First-principles data

| Compound | Symmetry | Functional | ΔHf [eV atom⁻¹] |
|---|---|---|---|
| tetragonal CuZr2Si | P4_2/nmc, tetragonal | r2SCAN | -0.61 |